DFT results

Calculations on a shorted capacitor of polar (Pca21) Hf0.5Zr0.5O2 (001) between W(110) electrodes (8 cation planes thick, ordered alloy, bcc W strained to fit the film, abrupt single-domain model, polarization counted from cubic fluorite, with 1/2 O removed and 1/2 F added for each outermost cation at its top interface) with RPBE on r2SCAN+rVV10 geometries (remark: not checked against measurements; such voltages were far off in lab checks, mostly with the wrong sign) yield a V$_{bi}$ at D = 0 (top electron barrier minus bottom) of -0.18 V.
Calculations on the Ru/o-Hf$_{0.5}$Zr$_{0.5}$O$_2$/Ru stack in short circuit ((111)-oriented Pca2_1 film, (0001)-oriented metal) (6 cation planes thick, ordered alloy, hcp Ru strained to fit the film, abrupt single-domain model, polarization counted from cubic fluorite, with 1/2 O removed and 1/2 F added for each outermost cation at its top interface) with r2SCAN+rVV10 (remark: not checked against measurements; such voltages were far off in lab checks, mostly with the wrong sign) yield a V$_{bi}$ at D = 0 (top electron barrier minus bottom) of -0.15 V.
With TASK on r2SCAN+rVV10 geometries, we obtain for a ferroelectric Pca2_1 Hf$_{0.5}$Zr$_{0.5}$O$_2$(001) film sandwiched between Ti-terminated TiN(111) electrodes under short-circuit conditions (8 cation planes thick, ordered alloy, rock-salt TiN strained to fit the film, abrupt single-domain model, polarization counted from cubic fluorite, with 1/6 O removed for each outermost cation at its top interface) (remark: not checked against measurements; a band edge is near the Fermi level in r2SCAN+rVV10, so carriers may spill into the film; such voltages were far off in lab checks, mostly with the wrong sign) a V$_{bi}$ at D = 0 (top electron barrier minus bottom) of -0.19 V.
With LDA on r2SCAN+rVV10 geometries, we obtain for a wurtzite Al$_{0.67}$Sc$_{0.33}$N(0001) film sandwiched between two Al(111) electrodes under short-circuit boundary conditions (8 cation planes thick, ordered alloy with zigzag chains of the rarer cation, fcc Al strained to fit the film, abrupt single-domain model, with 1/3 F added for each outermost cation at its top interface) (remark: not checked against measurements; an electrode reconstructed; such voltages were far off in lab checks, mostly with the wrong sign) a V$_{bi}$ at D = 0 (top electron barrier minus bottom) of 0.27 V.
With PBEsol on r2SCAN+rVV10 geometries, we obtain for the Mo/o-Hf$_{0.5}$Zr$_{0.5}$O$_2$/Mo stack in short circuit ((001)-oriented Pca2_1 film, (110)-oriented metal) (8 cation planes thick, ordered alloy, bcc Mo strained to fit the film, abrupt single-domain model, polarization counted from cubic fluorite, with Nb in place of all the outermost cations and 1/2 O added for each outermost cation at its top interface) (remark: not checked against measurements; such voltages were far off in lab checks, mostly with the wrong sign) a V$_{bi}$ at D = 0 (top electron barrier minus bottom) of 0.31 V.
Calculations on a T-phase (P4mm) PbTiO$_3$ (001) layer between two grounded Pt (001) contacts (17 cation planes thick, ending in TiO2, fcc Pt strained to fit the film, abrupt single-domain model, with Hf in place of all the outermost cations at its top interface) with RPBE on r2SCAN+rVV10 geometries (remark: not checked against measurements; such voltages were far off in lab checks, mostly with the wrong sign) yield a V$_{bi}$ at D = 0 (top electron barrier minus bottom) of 0.31 V.
With RPBE on r2SCAN+rVV10 geometries, we obtain for a wurtzite Al$_{0.67}$Sc$_{0.33}$N(0001) film sandwiched between two Pt(111) electrodes under short-circuit boundary conditions (8 cation planes thick, ordered alloy with zigzag chains of the rarer cation, fcc Pt strained to fit the film, abrupt single-domain model, with 1/3 N added for each outermost cation at its top interface) (remark: not checked against measurements; such voltages were far off in lab checks, mostly with the wrong sign) a V$_{bi}$ at D = 0 (top electron barrier minus bottom) of 0.22 V.
Calculations on a tetragonal PbTiO$_3$(001) film (space group P4mm) between two short-circuited SrO-terminated SrRuO$_3$(001) electrodes (17 cation planes thick, ending in TiO2, cubic perovskite SrRuO3 strained to fit the film, abrupt single-domain model, with Hf in place of all the outermost cations at its top interface) with r2SCAN+rVV10 (remark: not checked against measurements; sensitive to spin; a band edge is near the Fermi level in r2SCAN+rVV10, so carriers may spill into the film; carriers spilled into the film in r2SCAN+rVV10, so barriers and fields reflect a pinned band edge, not the interface; such voltages were far off in lab checks, mostly with the wrong sign) yield a V$_{bi}$ at D = 0 (top electron barrier minus bottom) of -0.11 V.
With TASK on r2SCAN+rVV10 geometries, we obtain for a shorted capacitor of wurtzite Al0.67Sc0.33N (0001) on Pt(111) and under Al(111) (8 cation planes thick, ordered alloy with zigzag chains of the rarer cation, fcc Pt and fcc Al strained to fit the film, abrupt single-domain model) (remark: not checked against measurements; an electrode reconstructed; such voltages were far off in lab checks, mostly with the wrong sign) a V$_{bi}$ at D = 0 (top electron barrier minus bottom) of -1.05 V.